DFT results

r2SCAN+rVV10 gives a shorted capacitor of polar (Pca21) Hf0.5Zr0.5O2 (001) between Ti-ended TiN(111) electrodes (8 cation planes thick, ordered alloy, rock-salt TiN strained to fit the film, abrupt single-domain model, polarization counted from cubic fluorite, with Y in place of all the outermost cations and 1/2 O removed for each outermost cation at its top interface, polarized toward the top interface, planes counted from the interface that the polarization points away from) (remark: not checked against measurements) a local cation–anion polar displacement normal to the interface at cation plane 2 of 0.26 Å, a local cation–anion polar displacement normal to the interface at cation plane 3 of 0.27 Å, a local cation–anion polar displacement normal to the interface at cation plane 4 of 0.27 Å, a local cation–anion polar displacement normal to the interface at cation plane 5 of 0.27 Å, a local cation–anion polar displacement normal to the interface at cation plane 6 of 0.26 Å and a local cation–anion polar displacement normal to the interface at cation plane 7 of 0.25 Å.
r2SCAN+rVV10 gives the short-circuited TiN(111)/Pca2_1-HfO2(001)/TiN(111) heterostructure with each electrode terminated by its Ti plane (8 cation planes thick, rock-salt TiN strained to fit the film, abrupt single-domain model, polarization counted from cubic fluorite, with 1 O removed for each outermost cation at its top interface, polarized away from the top interface, planes counted from the interface that the polarization points away from) (remark: not checked against measurements) a local cation–anion polar displacement normal to the interface at cation plane 2 of 0.26 Å, a local cation–anion polar displacement normal to the interface at cation plane 3 of 0.28 Å, a local cation–anion polar displacement normal to the interface at cation plane 4 of 0.28 Å, a local cation–anion polar displacement normal to the interface at cation plane 5 of 0.29 Å, a local cation–anion polar displacement normal to the interface at cation plane 6 of 0.28 Å and a local cation–anion polar displacement normal to the interface at cation plane 7 of 0.28 Å.